the (010) Cs2Cd3S4 surface [Ibam, No. 72] was studied in r2SCAN meta-GGA, where its surface formation energy equals 0.29 J/m^2.
Within r2SCAN meta-GGA, the (105) Ba3Ca4H12BrCl surface [I4mm, No. 107] is found to have a surface formation energy of 0.40 J/m^2.
the (100) MnCr2O5 surface [Cmcm, No. 63] was studied in r²SCAN+rVV10, where its surface formation energy equals 1.33 J/m^2.
Within r2SCAN meta-GGA, the (01-18) LaAgTi2O6 surface [R32, No. 155] is found to have a surface formation energy of 1.06 J/m^2.
the (112) PtSiSb surface [Pbca, No. 61] was studied in r2SCAN meta-GGA, where its surface formation energy equals 1.24 J/m^2.
A (41-50)-oriented surface of (CO2)(TeF6) [R-3, No. 148] was studied in r²SCAN+rVV10 (remark: perhaps lowered by a distortion), where its surface formation energy equals 0.08 J/m^2.
the (132) GdGa18B5N24 surface [P1, No. 1] was studied in r2SCAN meta-GGA (remark: may be polar), where its surface formation energy equals 1.53 J/m^2.
Within r2SCAN meta-GGA, the (110) CuZn2Ta2N5 surface [Cmc21, No. 36] is found to have a surface formation energy of 1.29 J/m^2.
Within r2SCAN meta-GGA, the (0001) V2Ag6C surface [P-3m1, No. 164] is found to have a surface formation energy of 0.88 J/m^2.
Within r2SCAN meta-GGA, the (111) YPd2Si surface [Pnma, No. 62] is found to have a surface formation energy of 1.50 J/m^2.
The (111) surface of Zn24Be3S26 [Cm] was studied in r2SCAN meta-GGA, where its surface formation energy equals 0.52 J/m^2.
Within r2SCAN meta-GGA, the (001) BaIr2Ga4Ge surface [I4/mcm, No. 140] is found to have a surface formation energy of 0.21 J/m^2.
the (001) Ca4SnSe2S3 surface [P4/nmm, No. 129] was studied in r2SCAN meta-GGA, where its surface formation energy equals 0.18 J/m^2.
Within r²SCAN+rVV10, the (001) RbIr4GaAl2Ge surface [I4mm, No. 107] is found to have a surface formation energy of 0.60 J/m^2.
the (100) Sc2O3 surface [C2/m, No. 12] was studied in r²SCAN+rVV10, where its surface formation energy equals 1.49 J/m^2.
Within r2SCAN meta-GGA, the (12-32) Sc2CuAl3 surface [R-3m, No. 166] is found to have a surface formation energy of 1.63 J/m^2.